the gas-phase dissociative ionization e⁻ + GaMe(CF3) → Ga(CF3)⁺ + CH3 + 2 e⁻ by B2GP-PLYP-D3(BJ)//ωB97X-D3(BJ) (remark: not checked against measurements) -> thermochemical threshold energy at 0 K 9.78 eV
the gas-phase ion-pair formation e⁻ + CHF2CF2CH2F → CH2FCF2⁻ (as loosely held pieces) + CHF2⁺ + e⁻, parent molecule: 1,1,2,2,3-pentafluoropropane by CCSD(T)//ωB97X-D3(BJ) (remark: not checked against measurements) -> thermochemical threshold energy at 0 K 10.42 eV